DFT results

formula; case; theory; WF [eV]
(110) half-Heusler CoNbGe surface; 6.0 Å film; r2SCAN+rVV10; 4.39
InTi; thin film exposing the (001) face, about 10 Å thick ({10-10} on the underlying hexagonal axes), with Au for the outermost In; PBEsol; 4.42